Computed values

Cs2PbCl2F4 (space group #139) by HSE06 → theoretical band gap 3.9 eV
Hf6Zr2C (space group #225) by r²SCAN → theoretical band gap 0.0 eV